First-principles data

potassium sodium antimonide K$_{2}$NaSb (F$\bar{4}$3m)
functional: MACE-MPA-0 (machine-learned potential)
minimum optical phonon frequency ω$_{min}$ at the Γ point (imaginary modes negative): 83.70 cm⁻¹

hafnium tin sulfide HfSn$_{2}$S$_{6}$ (P$\bar{3}$1m)
functional: HSE06+D3(BJ)
minimum optical phonon frequency ω$_{min}$ at the Γ point (imaginary modes negative): 32.71 cm⁻¹

AlIn$_{3}$N$_{3}$Sb (Pmm2)
functional: PET-OMat-S (machine-learned potential)
minimum optical phonon frequency ω$_{min}$ at the Γ point (imaginary modes negative): 72.47 cm⁻¹

Ta2Se3 (P21/m), +1.2% biaxial strain in the (100) plane
functional: DFT-PBEsol
minimum optical phonon frequency ω$_{min}$ at the Γ point (imaginary modes negative): 75.74 cm⁻¹

RhCuTe4 (P2/m), at 4 GPa
functional: DFT-PBEsol
minimum optical phonon frequency ω$_{min}$ at the Γ point (imaginary modes negative): 74.83 cm⁻¹

intermetallic Ta$_{3}$Mo$_{5}$ (Fmmm)
functional: EAM (force field)
minimum optical phonon frequency ω$_{min}$ at the Γ point (imaginary modes negative): 88.22 cm⁻¹

Co3PtN (Pm-3m), +2% biaxial strain in the (001) plane, other dimensions held
functional: DFT-PBEsol
minimum optical phonon frequency ω$_{min}$ at the Γ point (imaginary modes negative): 105.7 cm⁻¹

BeCdZn2Se4 (R3m)
functional: DFT (r2SCAN)
minimum optical phonon frequency ω$_{min}$ at the Γ point (imaginary modes negative): 33.54 cm⁻¹
⟨ε$_{∞}$⟩: 6.257
mean long-wavelength refractive index: 2.502

ordered PbS$_{0.8}$Se$_{0.2}$ (R3m), constrained to the Hg$_{5}$S$_{4}$Se lattice
functional: DFT-PBEsol
minimum optical phonon frequency ω$_{min}$ at the Γ point (imaginary modes negative): -56.98 cm⁻¹

ZnCd$_{3}$S$_{3}$Se (R3m)
functional: DFT (r2SCAN)
minimum optical phonon frequency ω$_{min}$ at the Γ point (imaginary modes negative): 50.65 cm⁻¹
average lattice thermal conductivity at 300 K: 8.242 W/mK
300 K lattice thermal conductivity (LTC) transverse to the c axis: 8.006 W/mK
κ$_{ph}$ ∥ c at 300 K: 8.713 W/mK
direction-averaged lattice contribution to the thermal conductivity at 300 K with every element isotopically pure: 8.442 W/mK

intermetallic Zn$_{8}$Al (I4/mmm)
functional: DFT-PBEsol
minimum optical phonon frequency ω$_{min}$ at the Γ point (imaginary modes negative): 76.54 cm⁻¹

intermetallic ScIrPtSn (I$\bar{4}$m2)
functional: hybrid DFT (HSE06)
minimum optical phonon frequency ω$_{min}$ at the Γ point (imaginary modes negative): 94.44 cm⁻¹